r2SCAN+rVV10 with HSE06 band edges predicts that the TiW(110) (Fd-3m) [bcc (110)]/LuVO4(100) (I41/amd) contact (remark: this method failed a lab check: a barrier's change between two metals on one substrate) has an electron barrier of 0.51 eV and a hole barrier of 3.91 eV. r2SCAN with HSE06 band edges gives IrSi on InAlP2(001) (remark: this method failed a lab check: a barrier's change between two contacts on one III–V crystal; this method failed a lab check: a barrier's change between two nitrides or other such compounds on Si or Ge) an electron barrier of 1.19 eV and a hole barrier of 1.04 eV. r2SCAN+rVV10 with HSE06 band edges gives the Fe4N(110) (Pm-3m)/BaMg2P2(0001) (P-3m1) contact (remark: this method failed a lab check: a barrier's change between two metals on one substrate) an electron barrier of 0.32 eV and a hole barrier of 1.43 eV. r2SCAN with HSE06 band edges gives a MoSi2/GaAs(110) Schottky junction (remark: this method failed a lab check: a barrier's change between two contacts on one III–V crystal; this method failed a lab check: a barrier's change between two nitrides or other such compounds on Si or Ge) an electron barrier of 0.56 eV and a hole barrier of 0.67 eV. r2SCAN with hybrid band edges gives an a-TbO0.91N0.39/GaAs stack (remark: a learned potential made the glass; this method failed its lab check; 4f levels left out) an electron barrier of 1.064 eV and a hole barrier of 0.901 eV. r2SCAN+rVV10 with HSE06 band edges gives R-3m As(0001) on I-42d CuAlS2(101) (remark: this method failed a lab check: a barrier's change between two metals on one substrate) an electron barrier of 1.61 eV and a hole barrier of 1.52 eV. r2SCAN+rVV10 with HSE06 band edges predicts that Pb(111) on C(110) (diamond structure) has an electron barrier of 4.00 eV. r2SCAN with HSE06 band edges predicts that a MoPt2Si3/Si(110) Schottky junction (remark: this method failed its lab check) has an electron barrier of 0.76 eV and a hole barrier of 0.36 eV.